Calculated properties

HSE06 hybrid DFT run on InCuZnMgS₄ in I4̄, +6.75% shear strain between [001] and [110] finished: calculated E_gap = 2.11 eV
vdW-DF2 run on V5Ru in Cmmm finished: calculated E_gap = 0.00 eV
vdW-DF3-opt1 run on ordered Ba₀.₅Ca₀.₅CuGa in P3̄m1 finished: calculated E_gap = 0.00 eV
GGA-PBEsol run on SrPtZnSi2 in F222 finished: calculated E_gap = 0.00 eV
HSE06 hybrid DFT run on scheelite-type LuVO4 in I41/a, +0.5% biaxial strain in the (110) plane finished: calculated E_gap = 4.15 eV; vs observed: unstrained LuVO4 (I41/amd): band gap 3.8 eV (single crystal)
r2SCAN+D3(BJ)-ATM run on TiGeO₄ in I4₁/a finished: calculated E_gap = 3.08 eV
HSE06 hybrid DFT run on ZnAgAu₂ in P4/mmm, at 9 GPa finished: calculated E_gap = 0.00 eV
HSE06 hybrid DFT run on YIn3N4 in P-43m finished: calculated E_gap = 1.62 eV